First-principles data

We ran HSE06 on r²SCAN+rVV10 geometries on an unsupported (100) nanosheet comprising 6 cationic layers of m-Hf0.5Zr0.5O2 (P21/c) (interleaved Hf and Zr planes, each face modified by 1 replacement(s) of one O with 2 F per 27 Å² cell) (remark: not checked against measurements; the k-mesh can miss a band edge) and found that its E_vac − E_CBM(bulk) averaged over both faces is 4.51 eV.